First-principles data

Q: What does DD-RSH-CAM give for Li on Al's site in MgAl2O4 spinel (space group Fd-3m)?
A: The most positive stable charge is 2 e and the lowest stable net charge is -2 e.

Task: estimate the HSE06 result for a cadmium substitutional on yttrium (Cd(Y)) in yttrium aluminum garnet (Y3Al5O12) (remark: the carriers may be the host's own; a charge may not be stable; a further charge may be stable; not checked against measurements).
Answer: most positive stable charge 1 e

Task: estimate the DD-RSH-CAM result for Pb on Al's site in InAl3As4 (space group P-43m) (an ordered alloy) (remark: this method missed its lab check).
Answer: most positive stable charge 1 e and lowest stable net charge -1 e

Q: What does DD-RSH-CAM give for a potassium substitutional on silicon (K(Si)) in Si2CN4 (silicon carbodiimide nitride) (space group Aea2)?
A: The most positive stable charge is 3 e and the lowest stable net charge is -3 e.

Task: estimate the r2SCAN with HSE06 band edges result for interstitial silver (Ag(i)) in cubic aluminium phosphide (remark: a lower state may be missing).
Answer: most positive stable charge 1 e and lowest stable net charge 0.00 e

Task: estimate the HSE06 result for interstitial ruthenium (Ru(i)) in Bi3SbTe6 (space group R-3m) (atomically ordered alloy) (remark: a lower state may be missing; this method missed its lab check).
Answer: most positive stable charge 2 e and lowest stable net charge 0.00 e

Task: estimate the HSE06 result for Sn on Mg's site in MgZnSe2 (space group P-4m2) (an ordered alloy) (remark: a further charge may be stable).
Answer: most positive stable charge 2 e and lowest stable net charge 0.00 e

Task: estimate the dielectric-dependent range-separated hybrid r2SCAN result for Nb interstitial within a freestanding 2H-WSe2 monolayer.
Answer: stable charge state, max. 1 e and lower end of the range of stable charges -1 e

Q: What does HSE06 give for C on S's site in Zn4SeS3 (space group P-43m) (an ordered alloy)?
A: The most positive stable charge is 3 e and the lowest stable net charge is -2 e.

Task: estimate the DD-RSH-CAM result for a palladium substitutional on germanium (Pd(Ge)) in cristobalite-like germanium diselenide (space group I-42d) (remark: a charge may not be stable).
Answer: most positive stable charge 3 e and lowest stable net charge -3 e

Q: What does DD-RSH-CAM give for a zinc substitutional on aluminum (Zn(Al)) in ordered AlSb0.5As0.5 (space group P-4m2) (atomically ordered alloy) (remark: a further charge may be stable; this method missed its lab check)?
A: The most positive stable charge is 0.00 e and the lowest stable net charge is -1 e.

Task: estimate the r2SCAN with HSE06 band edges result for P on Se's site in MgZn7Se8 (space group F-43m) (an ordered alloy, on the 16e site with 3 Zn + 1 Mg neighbours at a mean 2.47 Å) (remark: a further charge may be stable; this method missed its lab check).
Answer: most positive stable charge 0.00 e and lowest stable net charge -1 e